Simulation summary

| formula | space group | case | theory | remark | local spin population from Voronoi analysis [electrons] |
|---|---|---|---|---|---|
| diamond cubic Si | Fd-3m | Sn on Si's site next to interstitial H, charge 0, spin 1/2, about C3v symmetry, nucleus: Si with 4 Si at 2.34 to 2.37 Å and 1 H at 2.49 Å, 5.85 Å from the atom with the most spin, mean of 3 alike | DD-PBE0 on HSE06 geometries | this charge is never the stable one; sensitive to the k-mesh | 0.021 |
| 4H-silicon carbide | - | Si-site vacancy, 4H polytype, charge -1, spin 3/2, on the hexagonal site of Si, about C3v symmetry, nucleus: Si with 4 C at 1.88 to 1.89 Å, 4.74 Å from the atom with the most spin, mean of 3 alike | HSE06 | - | -0.001 |